Computed values

Crystal, Case, Functional, Remark, Morse estimate of the anharmonic vibrational wave number [1/cm]
"hydroxylated α-cristobalite SiO2(101) (single silanols, 4.9 OH/nm²)", "band of the O-H stretch of hydrogen-bonded OH bonded to Si (one mode per cell) at the reacting site after the step O-HfCl3* + N2H4 → O-HfCl2(NHNH2)* + HCl (earlier: HfCl4 binds at O-H and loses Cl as HCl), 1.6 nm² cell", r2SCAN+rVV10, such values missed their lab check in r2SCAN+rVV10; the product may have lower forms; rough for a hydrogen-bonded group, 2991
"NH2/NH-terminated β-Si3N4(0001) (6.0 NH2 nm⁻², 6.0 NH nm⁻²)", "band of the symmetric N-H stretch of weakly hydrogen-bonded NH2 bonded to Si (7 modes per cell) at the reacting site before the step N-H* + MoF6 → N-MoF5* + HF, 1.5 nm² cell", r2SCAN+rVV10, such values missed their lab check in r2SCAN+rVV10; rough for a hydrogen-bonded group, 3340